Simulation summary

Compound & Symmetry & Case & Theory & Remark & Result \\
\hline
rhombohedral SrSnS$_2$ & No. 166 & in the unit cell of SrPbS$_2$ & PET-OMat-S (machine-learned potential) & - & lowest optical phonon at the zone centre (negative if imaginary) 23.50 cm⁻¹ \\
Ti3Cu & Fm-3m & on the lattice of Ti3Ir & LAK & doubtful: the cells may be in different spin or electronic states, so their differences needn't come from the stated change & density of states within about 0.2 eV of the Fermi level 0.519 states/eV per atom; mean Fermi velocity 1.969 10⁵ m/s \\
InAl2P3 & P3m1 & - & r2SCAN & - & lowest optical phonon at the zone centre (negative if imaginary) 69.21 cm⁻¹; mean lattice thermal conductivity at 300 K 36.41 W/(m K); lattice thermal conductivity across the c axis at 300 K 44.50 W/(m K); lattice thermal conductivity along the c axis at 300 K 20.22 W/(m K); mean lattice thermal conductivity at 300 K with a single isotope of each element 36.50 W/(m K) \\
trigonal Sc$_2$MnCo$_2$Sn & No. 164 & - & r2SCAN & - & formation energy -0.29 eV/atom \\
rhombohedral CaZrN$_2$ & No. 166 & pressure: 1.5 GPa & PET-OMat-S (machine-learned potential) & - & mean lattice thermal conductivity at 300 K 10.93 W/(m K); lattice thermal conductivity across the c axis at 300 K 12.46 W/(m K); lattice thermal conductivity along the c axis at 300 K 7.887 W/(m K); mean lattice thermal conductivity at 300 K with a single isotope of each element 11.19 W/(m K) \\
Zr3TaV4Ge4 & I4mm & - & r²SCAN+D3(BJ)-ATM & - & volume 16.2 Å³/atom \\
hexagonal WMoSi$_2$ & No. 187 & - & PBEsol & - & elastic constant C13 197.1 GPa; elastic constant C33 406.1 GPa; elastic constant C44 201.2 GPa; Drude plasma energy (mean over directions) 3.795 eV; Drude plasma energy (in the basal plane) 3.656 eV; Drude plasma energy (along c) 4.060 eV \\
rhombohedral Sr$_2$P & No. 166 & - & rev-vdW-DF2 & - & density of states within about 0.4 eV of the Fermi level 0.531 states/eV per atom \\
Y2RuSi & Amm2 & - & r2SCAN & - & resistivity at 300 K 49.6 μΩ cm \\
monoclinic Mn$_6$Bi$_3$SeS$_2$ & No. 12 & - & PBEsol & - & formation energy -0.01 eV/atom \\
KLi2F3 & Immm & -1.6% biaxial strain in the (010) plane & GW (G₀W₀@HSE06) & - & calculated smallest direct gap 11.97 eV \\
rhombohedral LuNiF$_6$ & No. 148 & - & PET-OMat-S (machine-learned potential) & without LO-TO splitting & highest zone-center phonon 643 cm-1 \\
cubic Lu$_3$FeSb & No. 221 & - & LDA & without LO-TO splitting & highest zone-center phonon 191 cm-1 \\
rhombohedral Y$_2$SeS & No. 160 & - & r2SCAN & - & density of states within about 0.4 eV of the Fermi level 0.227 states/eV per atom; highest zone-centre vibration of the computed cell 320.0 cm⁻¹ \\
tetragonal MgAg$_2$SnS$_4$ & No. 111 & (001) in-plane biaxial strain of -3% & HSE06 & - & strain normal to the (001) plane 3.909 % \\
TaWC & Cm & - & r2SCAN & - & mean distance from the W site to its 3 nearest neighbours 2.129 Å \\
tetragonal Cd$_4$SSe$_2$Te & No. 115 & - & PBEsol & - & formation energy -0.51 eV/atom \\
tetragonal Ni$_2$Sn & No. 129 & - & MACE-MPA-0 (machine-learned potential) & without LO-TO splitting & highest zone-center phonon 202 cm-1 \\
H5NCl2 & Imm2 & - & vdW-DF3-opt1 & - & volume 13.3 Å³/atom \\
cubic Sr$_2$MnTeO$_6$ & No. 225 & - & PET-OMat-S (machine-learned potential) & not the ground state; without LO-TO splitting & highest zone-center phonon 677 cm-1 \\
Zr2AlC & R3m & on the lattice of Ti2AlC & OFR2 & - & density of states within about 0.2 eV of the Fermi level 0.657 states/eV per atom; mean Fermi velocity 3.150 10⁵ m/s \\
Al4PAs2Sb & P-4m2 & - & PBEsol & - & shear modulus (Hill average) 37.06 GPa; Young's modulus (Hill average) 94.50 GPa; elastic constant C11 128.1 GPa; elastic constant C12 30.21 GPa; elastic constant C13 53.11 GPa \\
tetragonal Ga$_2$PN & No. 115 & - & PBEsol & - & volume 15.4 Å³/atom \\
SrCa3O4 & Pm-3m & +2% biaxial strain in the (001) plane & PBEsol+D3(BJ) & - & volume 14.5 Å³/atom \\
Cd3HgS2Te2 & P3m1 & +1% uniaxial strain along [0001] & r2SCAN & - & lowest optical phonon at the zone centre (negative if imaginary) 19.20 cm⁻¹ \\
In$_{2}$MgSSeTe$_{2}$ & P1 & - & PBEsol & without LO-TO splitting & highest zone-center phonon 313 cm-1 \\
monoclinic Cs$_2$SrSn$_2$Se$_2$S$_2$ & No. 12 & - & r2SCAN & - & electron effective mass 0.50 m_e \\
CaCu4In & F-43m & - & PBEsol & - & lowest optical phonon at the zone centre (negative if imaginary) 107.3 cm⁻¹ \\
monoclinic SbInS$_3$ & No. 11 & - & MGGAC & - & hole mass (harmonic mean over directions) 0.682 m_e \\
orthorhombic B$_4$P$_3$Sb & No. 38 & - & GFN1-xTB (tight binding) & - & lowest optical phonon at the zone centre (negative if imaginary) 108.2 cm⁻¹ \\
tetragonal TiZrSn$_2$Bi$_2$ & No. 99 & - & HSE06 & - & bulk modulus 89 GPa \\
HfRu2Ti & P4/mmm & - & HSE06 & doubtful & mean Fermi velocity 7.607 10⁵ m/s \\